First-principles data

According to r2SCAN, from the optical spectrum, orthorhombic GeKTe (Cmcm, #63) has a plasma energy of the free electrons of 2.91 eV. At the r²SCAN level, cubic C3NTh4 (Pm-3m, #221) shows a logarithmic mean energy of the phonons that couple in r2SCAN of 27.5 meV, a London penetration depth without defects in r2SCAN of 70 nm, a coherence length without defects in r2SCAN of 53 nm, a spread of the superconducting gap over the Fermi surface in r2SCAN of 35 % and a product of λ and the phonons' mean square energy in r2SCAN of 721 meV².